First-principles data

We ran r2SCAN+rVV10 on an unsupported 5-cation-layer (111) slab cleaved from ferroelectric o-HfO2 (Pca21) (c-axis polarization, substitution of 2 F for one O on both sides of the slab (4 per side, cell area 45 Å²)) (remark: not checked against measurements; the k-mesh can miss a band edge) and found that its electron affinity E_vac − E_C (bulk E_C, surface with negative bound polarization charge) is 4.11 eV.
We ran rev-vdW-DF2 on CH3CH(CH3)OH adsorbed on Rh(111) precovered with 1.9 (MeCp) per nm² (1.57 nm² cell) and found that its net charge of the adsorbed species by Bader analysis is -0.01 e, its work-function difference between the surface with and without the adsorbate is -0.18 eV and its highest adsorbate normal-mode frequency (harmonic approximation) is 3342 cm^-1.